DFT results

Formula, System, Functional, Remark, ¹¹⁵In quadrupolar coupling constant C_Q [MHz]
InGaZnO₄ in a low-density amorphous state at 5.53 g/cm³, "In atom (bonded to 6 O; 2.83 Å from the defect) at interstitial H (charge +1; as a hydroxyl; nearest metals Ga at 2.5 Å, In at 2.7 Å, In at 2.7 Å, In at 2.8 Å and Zn at 3.1 Å)", LAK on r2SCAN geometries, "such values missed their lab check, which had only other elements; a learned potential made the glass", 196